DFT results

Si (Fd-3m), W on Si's site at the 30° Shockley partial, Burgers vector 1/6⟨112⟩, line along ⟨110⟩, glide plane (111), core structure: glide set, with its core atoms paired along the line, one defect per 15.4 Å of line by dielectric-dependent r²SCAN hybrid on r²SCAN geometries (remark: the same calculation in r2SCAN missed its lab check) => binding energy to the dislocation in charge state 0 (positive = attractive) 0.40 eV
SiC (silicon carbide) (F-43m, #216), B_i at the C core of the Lomer edge dislocation, Burgers vector 1/2⟨110⟩, line along ⟨110⟩, glide plane (001), core structure: 5/7 ring, one defect per 12.3 Å of line by dielectric-dependent r²SCAN hybrid on r²SCAN geometries (remark: the same calculation in r2SCAN missed its lab check in Si; the crystal between the cell's cores is strongly sheared) => defect–dislocation binding energy at midgap EF, q = +1 at the core and q = +3 in the bulk, positive for attraction 3.42 eV
GaAs (gallium(III) arsenide) (F-43m, #216), interstitial Ni atom at the As-type core of a perfect 60-degree dislocation, Burgers vector 1/2⟨110⟩, line along ⟨110⟩, glide plane (111), core structure: glide set, with a 5/7 ring and a single period, one defect per 16.0 Å of line by r2SCAN meta-GGA (remark: this method missed its lab check in Si) => segregation energy to the dislocation with EF at VBM + 0.16 eV, sign chosen so that positive means attraction 1.31 eV, segregation energy to the dislocation with EF at VBM + 0.72 eV, sign chosen so that positive means attraction 1.22 eV